Simulation summary

Task: estimate the PBEsol ΔSCF on r2SCAN+rVV10 geometries result for a surface Ga atom (bonded to 3 As, and to Cl of the adsorbate; 0.6 Å below the adsorbate-free surface's top heavy atom) beside intact adsorbed HfCl4 on pristine In0.5Ga0.5As (110) facet (0.69 nm⁻² coverage) (remark: its lab check passed, but had no case like this; the alloy is an ordered stand-in; its calibration, in a metal, may not carry over).
Answer: Ga 2p3/2 binding energy (referenced to the vacuum level of the adsorbate-free surface, calibrated to one measured line) 1121.66 eV

Q: What does HSE06-D3(BJ)//r2SCAN+rVV10 give for the reaction Cl* + H* → HCl(g) (recombinative desorption) at two top atoms that face each other across a trough (Ga-Cl and P-H) on otherwise clean GaP(110) (1.25 nm² cell) (remark: its k-points omit Γ, so the gap may be too wide; the saddle may be that of another motion)?
A: The computed electronic gap of the thin slab model with its surface states in the TS structure is 2.37 eV.

Task: estimate the r2SCAN on HSE06 geometries result for an Al–S defect pair (Al_Ge–S_Ge) in Ge (at the measured lattice, charge 0, spin 1/2, about C3v symmetry, nucleus: Ge with 4 Ge at 2.45 to 2.46 Å, 2.45 Å from the atom with the most spin, mean of 6 alike) (remark: the cell is far too small for this state; sensitive to the k-mesh; the isotropic part lacks core polarization).
Answer: isotropic component of the germanium-73 hyperfine tensor -6.36 MHz and ⁷³Ge anisotropic hf coupling A_aniso (A∥ = A_iso + 2A_aniso) -0.43 MHz

Q: What does r2SCAN molecular dynamics give for one impact of a neutral 25 eV Ar atom on initially bare W(110), after adding 14.2 F per nm² (incident along the normal, aimed at a point 0.1 Å from the middle of the widest gap between the top atoms, on a line that passes 1.92 Å from F 1.6 Å above the top and 1.74 Å from F 1.2 Å above the top, slab at 0 K, depths below the host's highest atom, negative above it) (remark: one trajectory, not a mean)?
A: The shortest projectile–atom distance in the 1.2 fs snapshot is 3.25 Å, the shortest projectile–atom distance in the 7.1 fs snapshot is 2.75 Å, the shortest projectile–atom distance in the 13 fs snapshot is 2.34 Å, the shortest projectile–atom distance in the 19 fs snapshot is 2.05 Å, the shortest projectile–atom distance in the 26.8 fs snapshot is 1.92 Å and the shortest projectile–atom distance in the 32.8 fs snapshot is 1.66 Å.

Q: What does HISS give for Sn on La's site in hexagonal La2O3 (space group P-3m1) (net spin 0 μB at charge -1 and 1 μB at charge -2, in a metastable form at charge -1) (remark: one charge is never the lowest (negative U))?
A: The mass-weighted atomic displacement between the relaxed -1 and -2 charge states is 9.64 amu^½ Å and the maximum ionic displacement between the -1 and -2 charge states is 0.62 Å.

Task: estimate the r2SCAN+rVV10 with HSE06 band edges result for P replacing Se (P_Se) in MgSe2Zn (space group P-4m2) (atomically ordered alloy) (remark: a further charge may be stable; this method missed its lab check).
Answer: lowest value of q among the stable charge states -1 e

Task: estimate the rev-vdW-DF2 result for the band of the rock of CH3 bonded to Si (the highest in wavenumber of 3 such; 2 modes per cell) at the reacting site after the step O-H* + SiMe3(NEt2) → O-SiMe2(NEt2)* + CH4 on amorphous SiO2 surface carrying 4.1 × 10¹⁴ OH/cm² (1.5 nm² surface cell) (remark: not checked against measurements; one small patch, and a learned potential made the glass; the product may have lower forms).
Answer: infrared intensity per cell for polarization perpendicular to the surface 26 km/mol

Task: estimate the r2SCAN+rVV10 result for Zn substituting for Sn next to a S vacancy in free-standing monolayer 1T-SnS2 (remark: one charge is never the lowest in HSE06 (negative U); such values missed their lab check).
Answer: (1+/0) donor level above the valence band 0.15 eV, (1+/0) donor level below the conduction band 1.81 eV and absolute (+1/0) transition level (vacuum level = 0) -6.97 eV

Task: estimate the HISS result for F replacing S (F_S) in 2H-MoS2 (space group P63/mmc) (net magnetization 0 μB (q = +1), 1 μB (q = 0)).
Answer: mass-weighted atomic displacement between the relaxed +1 and 0 charge states 2.43 amu^½ Å and maximum ionic displacement between the +1 and 0 charge states 0.31 Å

Q: What does r²SCAN give for a Zn atom (bonded to 4 O; 3.90 Å from the defect) at interstitial H (charge -1; as H on metal; nearest metals Zn at 1.6 Å, Zn at 1.7 Å, In at 3.3 Å, Zn at 3.5 Å and In at 3.6 Å) in amorphous In-Zn-O with In:Zn = 1:1 (remark: not checked against measurements; a learned potential made the glass; usually not the lowest form at this charge; without the cell's charged background, about 0.2 eV higher per unit of positive charge; with the core hole its sign may differ)?
A: The initial-state chemical shift of the Zn 1s binding energy from its mean in the defect-free film is 0.22 eV and the change in the atom's initial-state Zn 1s binding energy on introducing the defect is 0.03 eV.

Q: What does LDA on r2SCAN+rVV10 geometries give for a Wulff-shaped particle of brookite (Pbca) TiO2 (Δμ_H2O = -1.0 eV relative to a free H2O molecule at 0 K, bulk and surface energies only) (remark: the same calculation in r2SCAN+rVV10 missed its lab check; probably wrong, as the bulk phases come out in the wrong order)?
A: The equivalent sphere diameter above which it is more stable than the rutile (P42/mnm) phase (at that phase's density) is 3.4 nm.

Task: estimate the r2SCAN+rVV10//rev-vdW-DF2 result for the elementary step *SiCl → *Cl + *Si on Rh(100) (remark: the same calculation in rev-vdW-DF2 missed its lab check).
Answer: intrinsic activation energy of the surface step, from the adsorbed reactant 0.82 eV

Q: What does harmonic transition-state theory on optB88-vdW//rev-vdW-DF2 give for the reaction Ru(dmpd)2* + O* → Ru(CH3C(CH)CHC(CH2)CH3)(dmpd)* + OH* on Ru(0001) precovered with 5.0 O per nm² (1.59 nm² cell, dmpd: 2,4-dimethylpentadienyl) (remark: the same calculation in rev-vdW-DF2 missed its lab check on clean surfaces' barriers; may be too fast, as any rise to the separated fragments isn't counted)?
A: The common logarithm of the rate constant of the forward reaction in s⁻¹ per site, at 200 °C and unit coverages is 1.1, the common logarithm of the rate constant of the forward reaction in s⁻¹ per site, at 300 °C and unit coverages is 3.2 and the common logarithm of the rate constant of the forward reaction in s⁻¹ per site, at 400 °C and unit coverages is 4.7.

Q: What does rev-vdW-DF2 give for the band of the antisymmetric Ti-N stretch of NH bonded to three Ti (mixed with the Ti-N stretch of NH bonded to three Ti; 19 modes per cell) on TiN(111), with a full layer of NH in the places of the next N (0.9 nm² cell) (remark: such values missed their lab check in r2SCAN+rVV10; an idealized termination; less sure, as it couples to atoms that were held)?
A: The ω_harm (intensity-weighted mean) is 419 cm⁻¹.

Task: estimate the rev-vdW-DF2//r2SCAN+rVV10 result for the reaction Ga(C2H5)3(g) → Ga(C2H5)2* + C2H5* (dissociative adsorption; Ga(C2H5)2 goes to the Sb atom and C2H5 to the In atom) at two bonded surface atoms (bare In and bare Sb) on clean InSb (110) facet (1.80 nm² supercell) (remark: not checked against measurements).
Answer: precursor-state adsorption energy before reaction (negative = bound) -0.71 eV and E_rxn (product vs. separated reactants) -0.86 eV

Q: What does ωB97M-V//ωB97X-D3(BJ) give for the prereaction complex for gas-phase formation of RuH(PH2)(CO)3 from Ru(CO)3 and PH3 by oxidative addition (OA) (multiplicity = 1) (remark: not checked against measurements)?
A: The relative enthalpy at 298 K (vs. separated reactants) is -150.2 kJ mol⁻¹.

Task: estimate the HISS result for S replacing O (S_O) in monoclinic Ga2O3 (O site with 3 Ga ligands, mean bond length 1.91 Å, net spin moment 0 μB when the charge is +2 and 1 μB when it is +1) (remark: a lower electronic state was found; one charge is never the lowest (negative U); one vibration describes it poorly; from an extrapolated curve; such barriers missed their lab check, and real ones can be far lower).
Answer: classical electron trapping barrier from configuration-coordinate potential energy curves, defect charge +2 before capture 0.01 eV and Marcus electron-capture barrier, q = +2 0.02 eV

Q: What does rev-vdW-DF2 on r2SCAN+rVV10 geometries give for one Xe atom in amorphous SiBCN with 8% H (modelled as Si28B24N54C8H10) (at one cell's lowest site, centred 2.68 Å from the nearest atom of the undisturbed glass, closest contact Xe to H 2.74 Å) (remark: not checked against measurements; the glass is a bond-switching model; bonds of the glass change; counted from a lower form of the glass)?
A: The solution energy (relative to the free gas, negative if bound) is 0.38 eV.

Task: estimate the harmonic transition-state theory on r2SCAN+rVV10//rev-vdW-DF2 result for *Ir(CH2CHCH2)3 → *Ir(CH2CHCH2)2(CH2CCH2) + *H on NH*-precovered Ir(111), 3.7 NH* nm⁻² (supercell area of 1.61 nm²) (remark: the same calculation in rev-vdW-DF2 missed its lab check on clean surfaces' barriers; counts from the reactant's rearranged layer; the top may be too high, as its layer is in a higher form than the reactant's; the search may have missed a lower arrangement of the layer; the barrier may be too low, as DFT didn't follow the whole path; any barrier to entering the layer is left out; may be too fast, as any rise to the separated fragments isn't counted).
Answer: common logarithm of the reaction probability per surface collision from the gas phase at 300 °C, layer blocking not included 0.0

Task: estimate the r2SCAN ΔSCF on HSE06 geometries result for a Ge atom (bonded to 3 O at 1.86 to 1.92 Å; 0.0 Å from the defect's centre; 3.4 Å into the amorphous GeO2 from the interface) at a Ge dangling bond (backed by three O) (charge -1; 3.4 Å into the amorphous GeO2 from the interface) in a stack of (001)Ge/GeO2 structure (remark: atoms' shifts narrowly missed their lab check; one small model of the interface).
Answer: Ge 2p core-level shift (CLS) referenced to the same atom in the defect-free cell -2.36 eV

Q: What does HSE06 ΔSCF on r2SCAN+rVV10 geometries give for a Ta atom (bonded to 5 N, and to O of the surface) of intact adsorbed Ta(NMe2)5 on clean m-ZrO2(-111) (0.75 nm⁻² coverage) (remark: its lab check passed, but had no case like this; partly dissociated, with a bond stretched by over 18%; its calibration, in a metal, may not carry over; less sure for a transition metal in a compound)?
A: The Ta 4f7/2 binding energy (referenced to the vacuum level of the adsorbate-free surface, calibrated to one measured line) is 30.22 eV.

Task: estimate the r2SCAN molecular dynamics result for one impact of a neutral 25 eV Ar atom on silicon (100) (clean p(2×2) buckled-dimer starting surface, added chlorine coverage 13.5 nm⁻²) (normally incident, aimed 1.76 Å from Cl at depth 2.7 Å and 1.50 Å from Si at depth 7.7 Å, substrate temperature 0 K, depths relative to the highest substrate atom, negative above it) (remark: one trajectory, not a mean).
Answer: projectile kinetic energy at 1.2 fs 25.02 eV, projectile kinetic energy at 7.1 fs 24.95 eV, projectile kinetic energy at 13 fs 24.52 eV, projectile kinetic energy at 19.1 fs 23.27 eV, projectile kinetic energy at 25.3 fs 21.48 eV and projectile kinetic energy at 31.7 fs 20.60 eV

Task: estimate the PW6B95-D3(BJ)//ωB97X-D3(BJ) result for the gas-phase abstraction WH2Cp2 + CF3 → WHCp2 + CHF3 (remark: the same calculation in ωB97M-V missed its lab check on transition metals' reaction enthalpies; strong spin-orbit coupling is left out).
Answer: enthalpy of reaction at 298 K -130.3 kJ mol⁻¹

Task: estimate the r2SCAN+rVV10 on rescaled r2SCAN geometries result for C trapped at a vacancy of Al in AlMo3 (space group Pm-3n) (C–Mo coordination number 6, E_f(V_Al) included, reference states: diamond and elemental Al) (remark: not checked against measurements).
Answer: dissolution energy neglecting zero-point vibrations 4.44 eV